## amorphous InGaZnO_x (In/Ga/Zn molar ratio 1/3/6), Ga atom (bonded to 4 O at 1.82 to 1.92 Å), undefected host, quenched structure no. 7
r²SCAN results
remark: such values missed their lab check; a learned potential made the glass
⁷¹Ga C_Q: 16.6 MHz
quadrupolar asymmetry: 0.65

## clean Ge(111)-(2×2) with adatoms, reaction PCl3(g) → PCl2* + Cl* (dissociative adsorption; PCl2 goes to the Ge adatom and Cl to the Ge rest atom) at an adatom and the nearest rest atom (bare Ge and bare Ge), cell cross-section 1.66 nm² parallel to the surface
transition-state theory on rev-vdW-DF2//r2SCAN+rVV10 results
remark: r2SCAN+rVV10 missed its lab check on barriers; a barrierless path may exist
lg(r/s⁻¹) per free surface site, gas → TS, 1 Torr, 300 °C: -0.8
lg(r/s⁻¹) per free surface site, gas → TS, 1 Torr, 400 °C: -0.5
lg(r/s⁻¹) per free surface site, gas → TS, 1 Torr, 500 °C: -0.2
lg(k/s⁻¹), adsorbed state → TS, at 300 °C: 5.5
lg(k/s⁻¹), adsorbed state → TS, at 400 °C: 6.4
lg(k/s⁻¹), adsorbed state → TS, at 500 °C: 7.1

## O vacancy in the interfacial region of orthorhombic Hf0.5Zr0.5O2(100) on amorphous Al2O3, 0.8 Å into the orthorhombic Hf0.5Zr0.5O2 from interface 1, total charge 0, reaction: the O vacancy + H2 → 2 H on its cations
r²SCAN results
remark: one path at one site in one model; the bonds that change differ from those named; a carrier stays in the bands, so the reacting atoms have another charge; not checked against measurements
reverse reaction barrier: 0.57 eV

## amorphous In-Ga-Zn oxide (In:Ga:Zn = 3:1:1), O atom (bonded to 3 In and 1 Zn; 2.61 Å from the defect) at an O vacancy holding one H (charge -1; as H on metal; the missing O was bonded to 4 In; nearest metals In at 2.2 Å, In at 2.3 Å, In at 2.5 Å, In at 2.6 Å and Ga at 3.5 Å)
r²SCAN results
remark: such values missed their lab check; a learned potential made the glass; it may ionize in a larger cell; metals trap two of the electrons, and in HSE06 such forms are almost never as stable as charge +1
electric quadrupole coupling constant C_Q of the O-17 nucleus: 2.65 MHz
quadrupolar asymmetry: 0.32

## zircon (ZrSiO4), nitrogen substituting for oxygen paired with lanthanum substituting for zirconium, charge 0, spin 1, about Cs symmetry, nucleus: Zr with 7 O at 2.05 to 2.30 Å and 1 N at 2.29 Å, 2.29 Å from the atom with the most spin
DD-PBE0 on HSE06 geometries results
remark: the ground state is unsure
quadrupole interaction constant eQV_zz/h for zirconium-91: -21.1 MHz
integrated spin magnetization in the atom's Voronoi volume: -0.019 electrons

## H2O* dissociation into OH* + H* on the Ir(111) surface at an acac coverage of 3.1 nm⁻², 1.61 nm² cell, acac: acetylacetonate
harmonic transition-state theory on r2SCAN+rVV10//rev-vdW-DF2 results
remark: the same calculation in rev-vdW-DF2 missed its lab check on clean surfaces' barriers; the layer has a lower arrangement that the search missed; the barrier may be too high, as the path starts above the reactants' lowest state; counts from the reactant's rearranged layer; the top may be too high, as its layer is in a higher form than the reactant's; the search may have missed a lower arrangement of the layer; any barrier to entering the layer is left out
log10 of the reactive uptake coefficient at 300 °C, excluding site blocking by the layer: -1.5

## amorphous Si2N2O surface bearing 1.7 NH2 groups, 3.4 OH groups and 3.4 NH groups per square nanometer, etch step (*O)2Si(OH)2 + H2O(g) + H2O(g) → (*O)Si(OH)3 + *OH + H2O(g) (H2O breaking the Si-O back bond, with a second H2O as the proton's relay; once the site has reacted with 1 H2O), initial d(Si-O) = 1.61, 1.62, 1.64, 1.65 Å at the reacting Si, 1.65 Å bond broken, cell area 1.18 nm²
r2SCAN+rVV10 results
remark: one patch of a glass that a learned potential made; one site of one small amorphous model; the reference surface relaxed to a lower form; the surface is metastable, as it has a lower form
Si-O distance at the transition state (a bond that the reaction forms): 1.97 Å
O-H distance at the TS (shorter of the two bonds formed): 1.52 Å
O-H distance at the TS (longer of the two bonds formed): 2.15 Å
O···H distance in the TS, shorter of the two bonds that break: 0.97 Å
O-H distance at the TS (longer of the two bonds cleaved): 1.03 Å
scissile Si–O bond length in the transition structure: 1.74 Å

## orthorhombic Sb2Se3 (space group Pnma), titanium interstitial defect
HSE results
remark: a lower state may be missing; this method missed its lab check on levels
emission bandwidth at 300 K for electron capture by a center of charge +4: 0.23 eV

## HfZrO4 (space group Pc), Y on Zr's site next to a vacancy of O, on the O site with 1 Hf + 2 Zr neighbours at a mean 2.11 Å, net spin 1 μB at charge +2 and 0 μB at charge +1
DD-r2SCAN + one-dimensional multiphonon theory with HSE06 coupling results
remark: the host also self-traps holes; from an extrapolated curve; such values missed their lab check badly, and real capture can be far faster
direct NMP hole capture cross section, 300 K, charge state +1: 2.5e-16 cm²

## amorphous InGaZnO_x (In/Ga/Zn molar ratio 1/4/1), H atom (neighbours Ga at 1.54 Å (which has 3 O); nearest O at 2.50 and 2.58 Å) at interstitial H (charge -1; as H on metal; nearest metals Ga at 1.5 Å, Ga at 2.6 Å, Ga at 2.6 Å, In at 2.9 Å and Zn at 3.2 Å)
HSE06 on r2SCAN geometries results
remark: such values missed their lab check, which had only other elements; a learned potential made the glass; usually not the lowest form at this charge; includes a lasting rearrangement of the glass
C_Q(²H): 0.079 MHz
quadrupolar asymmetry: 0.06

## the reaction Si2Cl6* → SiCl2SiCl3* + Cl* on Si-terminated Mo5Si3(110)
harmonic transition-state theory on rev-vdW-DF2 results
remark: this method missed its lab check on barriers
log10(k_f/s⁻¹) at 200 °C: 9.4
log10(k_f/s⁻¹) at 300 °C: 9.9
log10(k_f/s⁻¹) at 400 °C: 10.2
log10 k_b (s⁻¹ per site, unit coverages) at 300 °C: -7.4
log10 of the reactive sticking probability at 300 °C: -2.8

## HCl adsorbed on the Ru/Si-terminated (110) facet of RuSi with CsCl-type structure at an Cl precoverage of 7.2 per nm², 0.97 nm² of surface per periodic cell
optB88-vdW//rev-vdW-DF2 results
remark: the same calculation in rev-vdW-DF2 missed its lab check on clean surfaces; an adsorbed state may be short-lived; it binds differently on the clean surface
adsorption energy relative to that on the clean surface (positive = destabilized): -0.14 eV

## substitutional nitrogen (N_O) near the interface in an amorphous Al2O3-on-In3GaZn2O8 stack, both layers amorphous, site in the amorphous In3GaZn2O8 film, 2.4 Å off interface 1, bonds to 2 gallium and 1 zinc
TASK results
remark: one site in one model; the glass itself may hold the carrier; the same calculation in HSE06 missed its lab check
trap energy E_T − E_V for the 0/-1 transition, with respect to the a-In3GaZn2O8 valence band: 1.07 eV

## amorphous SiO2 with 4.1 F per nm², C atom (bonded to 3 H and C; one of 6 alike) of intact adsorbed Mo(NtBu)2(NMe2)2, coverage 0.69 per nm²
HSE06 ΔSCF on r2SCAN+rVV10 geometries results
remark: its lab check passed, but had no case like this; one small patch, and a learned potential made the glass; the surface is metastable, as it has a lower form
binding energy E_b of the carbon 1s level with respect to the vacuum level of the surface without adsorbates (calibrated to one measured line): 290.70 eV

## gaseous Sb(SiMe3)Cl2, name: dichloro(trimethylsilyl)antimony
ωB97X-D3(BJ) results
Sb–Si interatomic distance: 2.559 Å
distance between the central Sb atom and a coordinating Cl atom: 2.352 Å
Cl–Sb–Cl angle: 99 °
minimum bond angle θ(Cl–Sb–Si): 91 °
∠(Cl–Sb–Si)_max: 92 °

## rutile TiO2 (space group P42/mnm), platinum substituting for titanium, charge +1, spin 1/2, about C1 symmetry, nucleus: Pt with 6 O at 1.90 to 1.99 Å, part of the defect, 1.9 Å from the atom with the most spin
DD-PBE0 on HSE06 geometries results
remark: transition-metal guests' couplings missed their lab check; much of the isotropic part may be the PAW potential's error; the orbital term is left out, and may be large
¹⁹⁵Pt isotropic hyperfine constant: -515 MHz